{"compound": "α-cristobalite SiO2(101) with 4.9 single silanols per nm²", "system": "reaction O-GaMe2* + NH3 → O-GaMe(NH2)* + CH4 (co-reactant's ligand exchange; following O-H* + GaMe3 → O-GaMe2* + CH4; the grafted Ga is bonded to one O and one OH of the surface), 1.63 nm² cell", "method": "transition-state theory on rev-vdW-DF2//r2SCAN+rVV10", "remark": "r2SCAN+rVV10 missed its lab check on barriers", "log10 of the rate of crossing the barrier in s⁻¹ (from the gas at 1 Torr, per free site, 200 °C)": -1.3, "log10 of the rate of crossing the barrier in s⁻¹ (from the gas at 1 Torr, per free site, 300 °C)": -0.8, "log10 of the rate of crossing the barrier in s⁻¹ (from the gas at 1 Torr, per free site, 400 °C)": -0.4, "log10 of the rate constant of crossing the barrier in s⁻¹ (from the adsorbed state, 100 °C)": -3.9, "log10 of the rate constant of crossing the barrier in s⁻¹ (from the adsorbed state, 200 °C)": -0.7, "log10 of the rate constant of crossing the barrier in s⁻¹ (from the adsorbed state, 300 °C)": 1.3}
{"compound": "gas-phase adduct of Ni(CO)3 with HI preceding oxidative addition to form NiHI(CO)3", "system": "in the singlet electronic state", "method": "ωB97X-D3(BJ) (ωB97X-V for some structures)", "entropy at 298 K and 1 bar relative to the separated reactants [J/(mol K)]": -113.8}
{"compound": "gas-phase dissociative electron attachment e⁻ + RhCp(CO)(py) → RhCp(py)⁻ (rearranged) + CO", "system": "py: pyridine", "method": "ωB97M-V//ωB97X-D3(BJ)", "remark": "not checked against measurements", "thermochemical threshold energy at 0 K [eV]": 0.72}
{"compound": "Al3Ir", "space_group": "No. 194", "system": "oxygen displaced off-center from the aluminum lattice site, aluminum site at Wyckoff position 2b", "method": "RPBE + defect scattering theory", "remark": "not checked against measurements; the lattice has imaginary phonons in one or more functionals", "residual resistivity in the dilute limit (averaged over directions) [μΩ cm per at.%]": 72.3}
{"compound": "indium zinc oxide (amorphous, 1 In per 1 Zn)", "system": "O atom (of those within 4 Å) whose 1s level changes most at interstitial H (charge -1)", "method": "HSE06 on r2SCAN geometries", "remark": "such values missed their lab check; a learned potential made the glass; some sites may ionize in a larger cell; some sites include a lasting rearrangement of the glass; most sites probably have a lower form", "size of the quadrupole coupling C_Q of ¹⁷O (mean over 16 sites) [MHz]": 3.37, "size of the quadrupole coupling C_Q of ¹⁷O (lowest of 16 sites) [MHz]": 1.42, "size of the quadrupole coupling C_Q of ¹⁷O (highest of 16 sites) [MHz]": 6.18, "scatter (1σ) of the size of the quadrupole coupling C_Q of ¹⁷O (over 16 sites) [MHz]": 1.29, "size of the quadrupole coupling C_Q of ¹⁷O (mean over the 3 sites where it's bonded to 2 In and 1 Zn) [MHz]": 5.45, "size of the quadrupole coupling C_Q of ¹⁷O (mean over the 4 sites where it's bonded to 2 In and 2 Zn) [MHz]": 2.38}
{"compound": "aqueous cleavage of the Zn-O bond of Zn(OH)(H2O)2-OZn(OH)(H2O)2 (a cluster model of an oxide of In, Ga, Zn or Sn, such as IGZO or ITO) by two HF", "system": "3 additional explicit water molecules, 1 M preassociated etchant, incoming ligand binds to the metal first", "method": "B3LYP-D4/C-PCM", "remark": "this method missed its lab check; the metal has fewer neighbors than in many solids, so may react far more easily than its film; the metal may hold too few waters; ωB97M-V's barriers on metals are below measured ones; forms with a further bridge, which can be much lower, were left out", "Gibbs energy rise at 25 °C (between the two points that set ωB97M-V's barrier) [kJ/mol]": 40.6}
{"compound": "ordinary Hf–O bond in the vicinity of the interface of amorphous HfO2 on amorphous In3GaZn2O8", "system": "0.8 Å into the amorphous HfO2 from interface 1, total charge 0, reaction: Hf-O + H2 → Hf-H + H-O", "method": "r2SCAN + harmonic transition-state theory", "remark": "one path at one site in one model; only H's modes are counted, with one too many at the saddle; no tunnelling; not checked against measurements", "kinetic isotope effect on the forward rate, hydrogen over deuterium (at 125 °C)": 1.9, "kinetic isotope effect on the forward rate, hydrogen over deuterium (at 400 °C)": 1.6, "kinetic isotope effect on the reverse rate, hydrogen over deuterium (at 125 °C)": 2.5, "kinetic isotope effect on the reverse rate, hydrogen over deuterium (at 400 °C)": 1.6}
{"compound": "monoclinic HfO2", "space_group": "P21/c", "system": "Se on O's site, on the O site with 4 Hf neighbours at a mean 2.20 Å, net spin 0 μB at charge +4 and 1 μB at charge +3, in a metastable form at charge +3", "method": "DD-r2SCAN", "remark": "it has rearranged away from the named sites; one charge is never the lowest (negative U); an unsure charge correction; such barriers missed their lab check, and real ones can be far lower", "Marcus capture barrier (electron capture at charge +4) [eV]": 0.24}
{"compound": "bare Ru(0001) slab", "system": "reaction [C3H8N]* + HfCp(NMe2)3 → NMe2* + [C3H8N]Hf(C5H5)(NMe2)2* (HfCp(NMe2)3 = (cyclopentadienyl)tris(dimethylamido)hafnium) at a full inhibitor layer of trimethylamine (bound by NMe3 → C3H8N* + ½ H2; 3.2 per nm²), less one molecule per cell,, supercell area 1.57 nm², p_gas = 10 Pa", "method": "transition-state theory on rev-vdW-DF2//r2SCAN+rVV10", "remark": "not checked against measurements; a product has no bond to the surface, and might desorb; an unconfirmed saddle; the product can fall back, so it assumes a further step that takes 1 s; with estimated vibrations", "log10 of the net rate per site in s⁻¹, ignoring competing reactions (150 °C)": -19.6, "log10 of the net rate per site in s⁻¹, ignoring competing reactions (250 °C)": -19.7, "log10 of the net rate per site in s⁻¹, ignoring competing reactions (350 °C)": -19.8}
{"compound": "dissociation of an isolated AcOH molecule into CH2C(O)OH and H⁻ upon capture of a free electron", "system": "parent molecule: acetic acid", "method": "r2SCAN-D4//ωB97X-D3(BJ)", "remark": "not checked against measurements", "thermochemical threshold energy at 0 K [eV]": 3.28}
{"compound": "gas-phase reaction Ti(C6H6)2 → Ti(C6H6) + C6H6", "method": "a collision-limit estimate on ωB97M(2)//PBE0-D3(BJ) with Lindemann falloff", "remark": "not checked against measurements; far from the other functionals; a ground state's spin is unsure; the products need a change of spin", "log10 of an upper bound on the rate constant in s⁻¹ (300 °C, in 100 Pa of N2)": -11.7}
{"compound": "zinc-blende InP", "space_group": "F-43m", "system": "interstitial Ta", "method": "DD-RSH-CAM", "remark": "a lower state may be missing; spin-orbit coupling matters here, and is left out; less sure for a partly filled d or f shell; a charge may not be stable; this method missed its lab check", "transition level above valence band (+4/+3) [eV]": 0.65, "transition level below conduction band (+4/+3) [eV]": 0.80, "transition level above valence band (+3/+2) [eV]": 0.66, "transition level below conduction band (+3/+2) [eV]": 0.79}
{"compound": "gas-phase dissociation Mo(NtBu)Cl⁻ → Mo(NtBu)⁻ + Cl", "method": "ωB97M-V//ωB97X-D3(BJ)", "remark": "not checked against measurements", "dissociation energy at 0 K [eV]": 5.59}
{"compound": "GaN", "system": "nitrogen-on-gallium antisite, N↑ − N↓ equivalent to 1 μB at q = +1 and 0 μB at q = 0", "method": "DD-r2SCAN + one-dimensional multiphonon theory with HSE06 coupling", "remark": "other routes probably dominate; depends on where the coupling is taken; such values missed their lab check badly, and real capture can be far faster", "direct multiphonon capture cross-section at 300 K (electron capture at charge +1) [cm²]": 6.1e-20}
{"compound": "free pair of neutral strontium and yttrium atoms", "system": "lowest electronic state found, head-on collision, vs. center-of-mass energy", "method": "scalar-relativistic r2SCAN", "remark": "not checked against measurements", "distance of closest approach (at 1 eV) [Å]": 2.434, "distance of closest approach (at 3 eV) [Å]": 2.149, "distance of closest approach (at 10 eV) [Å]": 1.811, "distance of closest approach (at 30 eV) [Å]": 1.513, "distance of closest approach (at 100 eV) [Å]": 1.188, "distance of closest approach (at 300 eV) [Å]": 0.907}
{"compound": "gaseous NbF5", "system": "name: niobium pentafluoride", "method": "ωB97X-D3(BJ)", "Hirshfeld charge on the Nb atom [e]": 1.16, "least positive Hirshfeld charge on one F atom [e]": -0.26, "most positive Hirshfeld charge on one F atom [e]": -0.22}